Q: What does r²SCAN give for strontium fluoride (SrF2) [No. 129]?
A: The magnetization M is 0.0 μB per atom.